Computed values

Calculations on Sc2GeSe [No. 166] with DFT (r2SCAN) yield a formation energy of -1.42 eV/atom.